According to optB88-vdW, Rb2CaSnO4 (space group P2/m, #10) has a conduction-band effective mass of 0.32 m0.

According to AM05, Ga2AlSb2As (space group Imm2) has a conduction-band effective mass of 0.04 m0.

According to HSE, Mg2SnGeN4 (space group Pmn21, #31) has a conduction-band effective mass of 0.21 m0.

At the DFT-LDA level, Cs2KNb3O9 (space group P3m1, #156) shows a conduction-band effective mass of 1.70 m0.

At the mBJ level, InBiCl6 (space group P312) shows a conduction-band effective mass of 1.92 m0.

At the r²SCAN level, Li2YAlO4 (space group I-42m, #121) shows a conduction-band effective mass of 1.87 m0.

According to AM05, Pb5S2Se3 (space group I4/mmm, #139) (remark: doubtful: the gap is so narrow that the bands may be inverted) has a conduction-band effective mass of 0.12 m0.

According to GGA-PBEsol, Tl2PtBr5Cl (space group I4mm) has a conduction-band effective mass of 0.40 m0.

At the GGA-PBEsol level, Sr2AlTaO6 (space group I4/m, #87) shows a conduction-band effective mass of 0.78 m0.

According to GGA-PBEsol, CoIr3Sb4Te4 (space group R3, #146) (remark: doubtful) has a conduction-band effective mass of 1.23 m0.

At the r²SCAN level, CaZn5S4Se2 (space group P3m1, #156) shows a conduction-band effective mass of 0.20 m0.

At the HSE level, PbNb2O6 (space group C2/m, #12) shows a conduction-band effective mass of 0.97 m0.